Simulation summary

[r2SCAN] CuReO3F2 in #11: nearest neighbours (Re–O) = 1.74 Å, nearest neighbours (Cu–O) = 1.83 Å, nearest neighbours (Re–F) = 1.99 Å